Computed values

Compound; Symmetry; Case; Method; Remark; Spin-up minus spin-down electron count in the atom's Voronoi cell [electrons]
o-hafnium dioxide; Pca2_1; Ta(Hf) defect, charge 0, spin 1/2, about C1 symmetry, nucleus: Hf with 7 O at 2.04 to 2.23 Å, 3.5 Å from the atom with the most spin; DD-PBE0 on HSE06 geometries; the electron may be partly the host's own; 0.003